Simulation summary

According to PBEsol, the (010) surface of Ga2InP2As (Imm2) (6.0 Å film) has a WF of 5.14 eV.
At the SCAN level, orthorhombic NiLi2O2 shows a computed widest band gap in the vicinity of the Fermi level of 1.490 eV and a computed HOMO-LUMO gap of 1.490 eV.